Calculated properties

monoclinic MgNa₆Sn₂ [C2/m, no. 12]
functional: HSE06
remark: doubtful: it includes the strain energy of another functional's geometry
formation energy from the elements: -0.2 eV atom⁻¹

triclinic FrSnTe₃ [P1̄, no. 2], Pb_Sn, 1 in 6
functional: optPBE-vdW
remark: doubtful: it includes the strain energy of another functional's geometry
substitution energy E_sub: 0.3 eV

tetragonal Al₅Co₂Ti [I4/mmm, no. 139], Ru_Co, 1 in 8
functional: HSE06
average DOS within approximately ±0.4 eV of the Fermi level: 0.292 states/eV per atom

triclinic Cl₇Mo₂O₂Tl [P1̄, no. 2]
functional: WC
max. atomic spin moment ms: 0.808 Bohr magnetons

W2SeTe3 [P-6m2]
functional: HSE06
theoretical widest band gap in the vicinity of the Fermi level: 0.491 eV
theoretical energy gap between occupied and unoccupied states: 0.491 eV

gamma′-AlCu₃, Ge_Cu (site 1 of 2), 1 in 24
functional: PBEsol
substitution energy E_sub: 0.4 eV

tetragonal AgPd₅Si [P4/mmm, no. 123]
functional: r2SCAN
average DOS within approximately ±0.4 eV of the Fermi level: 0.467 states/eV per atom

rhombohedral Cd₄STe₄Zn [R3m, no. 160], (112̄0) surface plane, 6.6 Å film
functional: HSE06
electron affinity: 3.5 eV

tetragonal ordered Zr₀.₇₅Ti₀.₂₅Rh [P4/mmm, no. 123], (110) surface plane, 6.6 Å film
functional: HSE06
theoretical bandgap: 0.0 eV

orthorhombic AuGaZr [Pnma, no. 62], (001) surface plane, 11.8 Å film
functional: WC
remark: doubtful: it includes the strain energy of another functional's geometry
E_surf: 2.0 J/m²

tetragonal Al₂CoIr [P4/mmm, no. 123], (110) surface plane, 10.3 Å film
functional: r2SCAN
vacuum work function: 5.0 eV

rhombohedral CdMg₃Pt₆Si₂ [R3m, no. 160]
functional: r2SCAN
theoretical bandgap: 0.0 eV

monoclinic Ag₄S₂SiSnTe₄ [Cm, no. 8]
functional: r2SCAN
remark: doubtful: the gap is so narrow that the bands may be inverted
hole eff. mass (directional harmonic avg.): 0.871 m_e

orthorhombic MnO₄Ti [Cccm, no. 66], neutral Ti_Mn, 36-atom cell
functional: LDA
total magnetic moment per cell: 15 Bohr magnetons
max. atomic spin moment ms: 2.820 Bohr magnetons

orthorhombic BaMnSe₃Zn [Cmcm, no. 63], Sb_Se (6-fold site), 1 in 18
functional: HSE06
remark: not the ground state
theoretical widest band gap in the vicinity of the Fermi level: 0.643 eV
total magnetic moment per cell: 29 Bohr magnetons
max. atomic spin moment ms: 4.663 Bohr magnetons

orthorhombic InS₃Sc [Cmc2₁, no. 36]
functional: TM
hole eff. mass (directional harmonic avg.): 0.773 m_e

monoclinic AsB₅P₂Sb₂ [C2, no. 5], Bi_Sb, 1 in 8
functional: PBEsol
remark: doubtful: the cell isn't fully relaxed
theoretical widest band gap in the vicinity of the Fermi level: 0.970 eV
theoretical energy gap between occupied and unoccupied states: 0.970 eV

rhombohedral HfS₆SnTi [R3, no. 146]
functional: MS1
theoretical direct band gap: 1.094 eV

rock-salt PbSe [Fm3̄m, no. 225], Pt_Pb, 1 in 16
functional: r2SCAN
remark: doubtful: the moment doesn't fit the electron count, so bands are partly filled on this k-mesh
total magnetic moment per cell: 0.510 Bohr magnetons
max. atomic spin moment ms: 0.185 Bohr magnetons

monoclinic S₄Se₄Sn₃Zr [C2/m, no. 12]
functional: r2SCAN
formation energy from the elements: -0.7 eV atom⁻¹

rhombohedral Sb₂Se₂Te [R3̄m, no. 166], Li_Sb, 1 in 26
functional: PBEsol
remark: doubtful: it includes the strain energy of another functional's geometry
substitution energy E_sub: -0.7 eV

SeTeZr, neutral V_Se in a sheet, 36-atom cell
functional: r2SCAN
height difference Δz between the highest and lowest atoms: 3.765 Å
average outward displacement of the defect's nearest neighbors: 0.433 Å
largest atomic shift in the host crystal: 0.447 Å

trigonal Ba₃Fe₂O₉Pb [P3̄m1, no. 164]
functional: BLYP
remark: doubtful: it includes the strain energy of another functional's geometry
formation energy from the elements: -1.8 eV atom⁻¹

hexagonal C₂MgSSc₄ [P6̄m2, no. 187], (112̄0) surface plane, 8.4 Å film
functional: SCAN+rVV10
average DOS within approximately ±0.2 eV of the Fermi level: 0.467 states/eV per atom

orthorhombic Cl₃K₂Rb [Immm, no. 71], (010) surface plane, 9.5 Å film
functional: PBE0@PBE
E_vac − E_VBM: 7.5 eV

trigonal CuIO₆Sr [P312, no. 149], (112̄0) surface plane, 7.7 Å film
functional: r²SCAN+D4
remark: doubtful: it includes the strain energy of another functional's geometry
E_surf: 1.3 J/m²

tetragonal MoTa₃ [P4/nmm, no. 129], (001) surface plane, 13.0 Å film
functional: r2SCAN
vacuum work function: 4.0 eV

Ag3SbO4 [P-43n]
functional: LDA
average DOS within approximately ±0.4 eV of the Fermi level: 0.414 states/eV per atom

CuGeO₃, Cr_Cu in a sheet, 1 in 6
functional: optPBE-vdW
remark: doubtful
vacuum work function: 6.0 eV

MnBiS2Br [C2/m], (100) surface, 12.5 Å film
functional: HSE06
remark: not the ground state
max. atomic spin moment ms: 4.575 Bohr magnetons

orthorhombic MgN₅Ti₄ [Immm, no. 71], (010) surface plane, 6.3 Å film
functional: r²SCAN+rVV10
vacuum work function: 2.8 eV

HgZn2SSe2 [Imm2], (010) surface, 4.0 Å film
functional: PBEsol
electron affinity: 3.8 eV